Calculated properties

## Mg₂SeTe₃Zn₂ (R3m), uniaxial strain ε = -1% along [112̄0]
HSE06 results
avg. transverse strain ε_T: 0.294 %